Ag2InGaO4 (space group P-3m1), vacant Ag site (Va_Ag)
functional: r2SCAN with HSE06 band edges
number of singly occupied orbitals in the 0 charge state: 1
number of singly occupied orbitals in the -1 charge state: 0.00

ordered Ge0.4375Si0.5625(10-4) surface (space group P1), top layer Ge4Si4, then Ge3Si5
functional: r2SCAN
electron work function: 4.74 eV

La15GdO24(21-1) surface (space group C2), top layer O, then 2 O, from the bulk band edges
functional: HSE06
valence band maximum below the vacuum level: 5.93 eV

CuAlTeO6(100) surface (space group P42nm), top layer 3 O, then CuAlTe, pattern: 2 of 2 that end so, from the bulk band edges
functional: r2SCAN
valence band maximum below the vacuum level: 8.15 eV

ordered ZnTe0.25Se0.75 (space group P-43m), Tb substitutional on Zn (Tb_Zn)
functional: r2SCAN+rVV10 with HSE06 band edges
remark: 4f levels left out
charge-state transition level (1+/0) referenced to the VBM: 2.11 eV
donor ionization energy (1+/0): 0.02 eV

Sc6CoSb2(0001) surface (space group P-62m), top layer Sc3Co, then Sc3Sb2
functional: r2SCAN
electron work function: 2.99 eV

Ag2Zr(SeO3)2F2 (space group Cmce), Al substitutional on Zr (Al_Zr)
functional: r2SCAN with HSE06 band edges
remark: further charges may be stable
number of singly occupied orbitals in the 0 charge state: 1
number of singly occupied orbitals in the -1 charge state: 0.00

InSbS4(011) surface (space group P2/m), top layer half a plane of Sb, then 2 S
functional: r2SCAN+rVV10
azimuthally averaged tensile surface stress: -0.2 N/m

cubic magnesium silicide, P substitutional on Si (P_Si)
functional: r2SCAN with HSE06 band edges
remark: further charges may be stable
charge-state transition level (1+/0) referenced to the VBM: 0.55 eV
donor ionization energy (1+/0): 0.01 eV

BaAuSF (space group Cmme), Cl substitutional on S (Cl_S), in the growth that favours it most
functional: r2SCAN with HSE06 band edges
defect formation energy at the valence band maximum (q = +1): 1.33 eV
defect formation energy at the valence band maximum (q = -1): 3.34 eV

ordered ZrSe0.5S1.5 (space group Pmn21)
functional: HSE06
computed Eg (monolayer): 1.60 eV

Zn2GeSiAs4 (space group I-4), (001) surface, ending in half a plane of As over ZnSi and, on the other side, ending in half a plane of As over ZnGe
functional: r2SCAN
averaged surface energy E_surf: 0.92 J m⁻²
empty surface state depth below EC: 0.30 eV
isotropic part of the mean tensile surface stress: 1.0 N/m